Simulation summary

clean TiN(100), reaction AlHMe2 → C2H6Al* + H* (by C-H scission, on the surface's metal atoms; AlHMe2 = hydridodimethylaluminium) at a full inhibitor layer of aniline (bound by aniline → C6H6N* + ½ H2; 4.5 per nm²), less one molecule per cell,, A = 1.78 nm², P = 10 Pa; transition-state theory on rev-vdW-DF2//r²SCAN+rVV10 (remark: not checked against measurements; with estimated vibrations); log10 of the rate constant of the reaction from the adsorbed state in s⁻¹ (250 °C) -9.0